[DFT-r2SCAN] PtTl (P63/mmc): mass per unit volume = 15.18 g/cc, energy relative to the most stable decomposition products = -42 meV atom⁻¹, electronic density of states at the Fermi level N(E_F) = 0.29 per eV per atom
[DFT-r2SCAN] NdRh2GeSi (P4/mmm): formation enthalpy = -1.06 eV/atom
[HSEsol] 8H-silicon carbide: calculated minimum vertical gap between the valence and conduction bands = 3.80 eV, mass per unit volume = 3.27 g/cc, energy relative to the most stable decomposition products = -312 meV atom⁻¹; vs experimental value: SiC (3C, F-43m): smallest direct gap 5.8 eV (X5v-X1c critical point transition, assigned with band calculation, reflectivity); SiC (6H, P63mc): density 3.21 g/cm³
[r2SCAN, against HSE06's band edges] Be2SnGeAs4 (I-4), Mn on Ge's site: acceptor ionisation energy (E_A − E_V) = 0.30 eV, ionisation energy of the defect's deepest level with respect to the closer band edge = 0.48 eV
[r2SCAN+rVV10] Li2MgCl4 (Imma): formation enthalpy = -2.17 eV/atom
[DFT-r2SCAN] Y4As3S (I4/mmm): formation enthalpy = -1.97 eV/atom
[HSEsol] Ag7CuGa8Te8S8 (P1): formation enthalpy = -0.48 eV/atom
[DFT-r2SCAN] ZrSnO4 (P2/c): clamped-ion dielectric constant ε_∞ for polaron modeling = 4.38, static dielectric constant used in the polaron calculation = 18.2, mean LO-phonon energy E_LO = 77 meV
[DFT-r2SCAN] NiGa15Si16O48 (P31m), (10-10) surface: γ_surf = 1.35 J/m^2
[HSEsol] Ga27As26N (P1): calculated band gap with SOC = 0.99 eV, mass per unit volume = 5.43 g/cc, energy relative to the most stable decomposition products = 30 meV atom⁻¹
[DFT-r2SCAN] V3Pd (Fm-3m) (remark: the magnetic order is undecided): total magnetic moment per atom = 0.28 Bohr magnetons per atom
[r2SCAN+rVV10] BaY2Te4 (Pnma): formation enthalpy = -1.85 eV/atom
[DFT-r2SCAN] Ta24W7Bi (Fmmm): atomic volume = 17.7 A^3/atom
[r2SCAN+rVV10] Hf6OsMo11O48 (Cm) (remark: the magnetic order is undecided): largest local moment = 0.65 μB, volume magnetization μ_0M = 0.02 T, ferromagnetic stabilization energy relative to the lowest competing magnetic order = 0.0 meV per magnetic atom
[DFT-r2SCAN] fluorite-type PtSn2 (Fm-3m): formation enthalpy = -0.44 eV/atom
[r2SCAN+rVV10] PdIn15Se16S8 (P1): formation enthalpy = -0.56 eV/atom